Simulation summary

formula; space group; method; E_f [eV/atom]
AgIn2Te3I; No. 8; r2SCAN+rVV10; -0.39
Ca2NbO4; Pbca; r2SCANh; -3.08